| crystal | system | method | remark | 0/-1 CTL with respect to the VBM of Si [eV] |
|---|---|---|---|---|
| H_i close to the Si(001)–Al2O3 boundary | 0.8 Å into the Si from interface 1, the upper (001) face of Si against Al2O3, bonded to 1 O at charge +1, bonded to 1 Si at charge -1 | DFT (r2SCAN) | one site in one model; a metastable level in HSE06; its rebonding leaves an atom further out short of a bond; the same calculation in HSE06 missed its lab check | 0.57 |